Computed values

Q: What does r2SCAN+rVV10 give for an N dangling bond (backed by two Si) near the interface of Si3N4 on the polar faces of GaN (4.8 Å into the amorphous Si3N4 from interface 2, the N face, (000-1), of GaN against Si3N4, total charge 0, reaction: N-H + H′2 → N-H′ + HH′) (remark: one path at one site in one model; not checked against measurements)?
A: The ΔE_rxn is 0.00 eV.

Q: What does RPBE give for regular In–O bond near the interface between amorphous InGaZn4O7 and amorphous HfO2 on top of it (0.7 Å into the amorphous InGaZn4O7 from interface 2, total charge 0, reaction: among the atoms of In-O + H2O, a step that breaks Zn-O, O-Hf, Hf-O, Hf-O and O-H and forms In-O, Zn-O, Hf-O and O-H) (remark: one path at one site in one model; not checked against measurements)?
A: The ΔE_rxn is -0.11 eV.

Task: estimate the DFT-HSE06 result for the oxygen vacancy near the interface between a HfO2/SiO2 stack and Si0.75Ge0.25(001) strained to the silicon lattice (2.6 Å into the amorphous SiO2 from interface 1, the upper (001) face of Si0.75Ge0.25 against SiO2, total charge +1, reaction: among the atoms of Si-H-Si, a step that breaks Si-H and forms O-H) (remark: one path at one site in one model; not checked against measurements).
Answer: ΔE_rxn 1.15 eV

Task: estimate the DFT-r2SCAN result for a near-interface N dangling bond with two Si back bonds for Si3N4 on polar-oriented Al0.25Ga0.75N (3.3 Å into the amorphous Si3N4 from interface 2, the N face, (000-1), of Al0.25Ga0.75N against Si3N4, total charge 0, reaction: N• + H2 → N-H + H) (remark: one path at one site in one model; the released atom ends up bonded, not free; the reactants have a lower arrangement; not checked against measurements).
Answer: ΔE_rxn -1.34 eV

Q: What does RPBE give for a near-interface Ge dangling bond backed by three Ge, GeO2 on Ge(001) (1.5 Å into the Ge from interface 2, total charge 0, reaction: Ge-H → bare Ge + H in a nearby bond) (remark: one path at one site in one model; may include a change elsewhere in the stack; the products have a lower arrangement; not checked against measurements)?
A: The ΔE_rxn is 0.92 eV.

Task: estimate the DFT-HSE06 result for a regular In-O bond near the boundary between an amorphous SiO2 layer and its amorphous InGaZnO4 underlayer (model 2) (0.4 Å into the amorphous SiO2 from interface 1, total charge 0, reaction: among the atoms of In-O + H2, a step that breaks H-H and forms In-H and O-H) (remark: one path at one site in one model; not checked against measurements).
Answer: ΔE_rxn 1.24 eV

Q: What does HISS give for near-interface Si dangling bond (back bonds: 2 Si, 1 O) in SiO2 on Si(001) (1.2 Å into the Si from interface 1, total charge 0, reaction: Si• + H2O → Si-OH + H) (remark: one path at one site in one model; the released atom ends up bonded, not free; an end point may not be fully relaxed; the path dips below its start; not checked against measurements)?
A: The ΔE_rxn is -0.68 eV.

Q: What does HISS give for O vacancy in the vicinity of the a-SiO2/a-HfO2 interface (1.5 Å into the amorphous SiO2 from interface 1, total charge +2, reaction: H in the O vacancy + H on a nearby anion → the vacancy + H2) (remark: one path at one site in one model; the reactants have a lower arrangement; not checked against measurements)?
A: The ΔE_rxn is -0.16 eV.

Q: What does DFT-r2SCAN give for regular Zn–O bond near the interface between amorphous In3GaZn2O8 and amorphous HfO2 on top of it (0.9 Å into the amorphous HfO2 from interface 1, total charge 0, reaction: among the atoms of Zn-O + HF, a step that breaks O-H and Hf-O and forms Zn-O, O-Hf and O-H) (remark: one path at one site in one model; not checked against measurements)?
A: The ΔE_rxn is -0.54 eV.

Q: What does HISS give for an Al3≡N• dangling bond near the Al2O3/Al0.25Ga0.75N(0001) interface (1.1 Å into the Al0.25Ga0.75N from interface 2, the N face, (000-1), of Al0.25Ga0.75N against Al2O3, total charge +1, reaction: among the atoms of N-H + H on an anion, a step that breaks N-H, Al-O and O-H and forms N-H and O-H) (remark: one path at one site in one model; not checked against measurements)?
A: The ΔE_rxn is 0.89 eV.

Task: estimate the DFT-r2SCAN result for regular silicon-silicon bond near the interface of Si4O5N2 on Si(001) (1.0 Å into the Si from interface 1, total charge +1, reaction: among the atoms of Si-H-Si, a step that breaks Si-H and Si-H and forms Si-Si and O-H) (remark: one path at one site in one model; the products have a lower arrangement; not checked against measurements).
Answer: ΔE_rxn 1.40 eV

Q: What does DFT-r2SCAN give for regular In–O bond near the interface between amorphous In3GaZn2O8 and amorphous Al2O3 on top of it (3.3 Å into the amorphous In3GaZn2O8 from interface 2, total charge 0, reaction: In-O + H2 → In-H + H-O) (remark: one path at one site in one model; the bonds that change differ from those named; an end point may not be fully relaxed; the path dips below its end; not checked against measurements)?
A: The ΔE_rxn is 0.07 eV.

Task: estimate the DFT-r2SCAN result for a Si DB backed by three C atoms near the 4H-SiC(1-100)/SiO2 interface (0.2 Å into the 4H-SiC from interface 1, total charge 0, reaction: Si• + H2 → Si-H + H) (remark: one path at one site in one model; the end was held apart, and is no minimum; the same calculation in HSE06 missed its lab check).
Answer: ΔE_rxn 0.91 eV

Task: estimate the HISS result for an O vacancy near the interface of amorphous HfO2 on amorphous InGaZnO4 (5.7 Å into the amorphous HfO2 from interface 1, total charge +2, reaction: H in the O vacancy + H on a nearby anion → the vacancy + H2) (remark: one path at one site in one model; the reactants have a lower arrangement; the products have a lower arrangement; not checked against measurements).
Answer: ΔE_rxn 0.32 eV